r²SCAN predicts that the Si vacancy on the Si-terminated C54-TiSi2(111) surface (top atoms shifted to the lowest form found in the cut's own cell, with a the shortest axis and c the longest) (remark: not checked against measurements; its lowest form is 2 × Si vacancy plus Si adatom; a lower path may exist; a lower form of the defect may exist; the path runs obliquely to this direction) has a ν_0 across [-110] from the Vineyard formula of 100 THz and an absolute value of the imaginary vibrational frequency at the transition state, across [-110] of 3.2 THz.
HSE gives Mg_Si in 4H-silicon carbide (4H polytype, charge +1, spin 3/2, on the quasi-cubic site of Si, about C3v symmetry, nucleus: C with 3 Si at 1.86 Å and 1 Mg at 2.16 Å, with the most spin, mean of 4 alike) a ¹³C Fermi contact term a of 13.2 MHz, a ¹³C anisotropic hyperfine parameter b (A∥ = a + 2b) of 14.6 MHz, a net spin within the atom's Voronoi cell of 0.471 electrons, a l = 0 projected spin population in the atom's PAW sphere of 0.014 electrons and an atomic p spin population ρ_p (PAW sphere) of 0.257 electrons.
LAK on r2SCAN geometries predicts that P-4m2 Si3Ge doped with 1.5×10²¹ cm⁻³ Al (12.5% of the Ge sites) (non-SOC calculation, ordered alloy host at its undoped r2SCAN lattice constants, periodic neutral impurity array) (remark: the same calculation in HSE06 missed its lab check) has a rigid-band optical mass of the undoped host at the same hole density of 0.389 m₀ and an unscreened plasma energy of the undoped host in the rigid-band approximation at the same hole concentration of 2.31 eV.
r2SCAN+rVV10 gives a free-standing (101) film of 5 cation layers cut from tetragonal (P42/nmc) HfO2 (indexed on a 3.6 × 3.6 × 5.2 Å cell, with 4 × (O replaced by 2 F) on each face per 45 Å² cell) (remark: not checked against measurements; it may have no barrier to the lower form; only metastable) a cation layer 1–2 spacing change vs. bulk (layer 1 at surface, avg. of both sides) of 13.2 % and a cation layer 2–3 spacing change vs. bulk (layer 1 at surface, avg. of both sides) of 0.8 %.